Calculated properties

Task: estimate the GGA-PBEsol result for Ru3CoAgAl5 in Cm.
Answer: N(E) within ~0.4 eV of EF 0.531 states/eV per atom, spin polarization ratio near the Fermi energy -31.92 % and highest spin moment of any atom 1.775 μ_B

Task: estimate the r²SCAN result for In at the Ge position (site 1 of 3) in Sn₃Ge₃Si₁₀ in Cm, No. 8 (1 in 6).
Answer: energy of substitution 0.7 eV

Q: What does GGA-PBEsol give for CaAlSiN₃ in P2₁, No. 4 (remark: without LO-TO splitting)?
A: The highest-frequency Γ mode without LO–TO splitting is 893 cm⁻¹.

Q: What does LDA give for Ba₂AlTe₄ in P2₁/m, No. 11 (remark: doubtful)?
A: The N(E) within ~0.4 eV of EF is 0.044 states/eV per atom.

Q: What does PET-MAD-S 1.6 (machine-learned potential) give for P at the As position (site 1 of 3) in In₈N₃As₅ in Pmm2, No. 25 (1 in 10)?
A: The energy of substitution is 0.0 eV.

Task: estimate the GGA-PBEsol result for a neutral Mn interstitial in Ca5MnSe6 in C2/m (36-atom cell).
Answer: calculated maximum gap around the Fermi energy 0.673 eV and calculated energy gap between occupied and unoccupied states 0.000 eV

Task: estimate the GGA-PBEsol result for a neutral B interstitial in Pt7Ni in Fm-3m (32-atom cell, from the pure elements).
Answer: energy of formation -0.1 eV

Q: What does r²SCAN give for neutral B in an interstitial position in HfTi₄NbN₆ in Pm, No. 6 (24-atom cell, from the pure elements)?
A: The energy of formation is 6.0 eV.

Task: estimate the HSE result for In at the Hg position (site 1 of 2) in Hg₂ZnTe₃ in P3m1, No. 156 (1 in 8) (remark: doubtful: it includes the strain energy of another functional's geometry).
Answer: energy of substitution 0.4 eV

Q: What does r²SCAN give for a neutral Pd vacancy (4-fold site) in SrPd2GaSn in P4/nmm (30-atom cell, from the pure elements)?
A: The energy of formation is 1.2 eV.

Task: estimate the TPSS result for Hf2TiVO8 in Imm2.
Answer: net magnetization 0.1 μ_B/atom

Task: estimate the GGA-PBEsol result for HfMoSn₂Se₈ in C2/m, No. 12 (remark: not the ground state; doubtful: it includes the strain energy of another functional's geometry).
Answer: E_f -0.5 eV/atom

Q: What does LDA give for a neutral Cu vacancy in Ba2IrCu in R3m (28-atom cell, from the pure elements) (remark: doubtful: it includes the strain energy of another functional's geometry)?
A: The energy of formation is 0.8 eV.

Q: What does MS0 give for TiO in Fm3̄m, No. 225?
A: The calculated band gap Eg is 0.0 eV.

Q: What does HLE17 give for the neutral Hf vacancy (site 2 of 2) in Hf₄C₂SiGe in P6̄m2, No. 187 (32-atom cell)?
A: The N(E) within ~0.4 eV of EF is 0.323 states/eV per atom.

Q: What does LDA give for the (010) surface plane of CuIn₂Se₃Cl in Cm, No. 8 (4.1 Å film)?
A: The conduction band minimum below the vacuum level is 4.6 eV.

Q: What does PET-OMat-S (machine-learned potential) give for Rh₄PtGa₅ in P4/mmm, No. 123?
A: The volume per atom is 14 Å3/atom.

Q: What does HSEsol give for Li₂BrI in I4̄2d, No. 122?
A: The calculated band gap Eg is 5.3 eV.

Q: What does vdW-DF-C09 give for Pb substituting for Al in Ga3AlP4 in C2221 (1 in 8) (remark: doubtful: it includes the strain energy of another functional's geometry)?
A: The energy of substitution is 2.8 eV.

Task: estimate the LAK result for a neutral V vacancy in Zr2V3Al in R-3m (24-atom cell, from the pure elements) (remark: doubtful: it includes the strain energy of another functional's geometry).
Answer: energy of formation 1.6 eV

Task: estimate the r²SCAN result for the (010) surface plane of double perovskite LiLa₂SbO₆ (11.5 Å film).
Answer: surface energy 1.2 J/m2

Q: What does r²SCAN give for Zr3Au2In in P4/mmm?
A: The N(E) within ~0.2 eV of EF is 0.851 states/eV per atom.

Task: estimate the HISS result for Ta₈Nb₂C₅ in P1̄, No. 2.
Answer: N(E) within ~0.4 eV of EF 0.212 states/eV per atom

Task: estimate the GGA-PBEsol result for BaVNiAs₂ in I4̄m2, No. 119.
Answer: net magnetization 0.2 μ_B/atom